- Ni8GeSi7 (P-1): r2SCAN G-modulus 87 GPa, elastic modulus (E) 224 GPa
- Ge2TeSe (Pmc21): r2SCAN+D4 E_f -0.10 eV/atom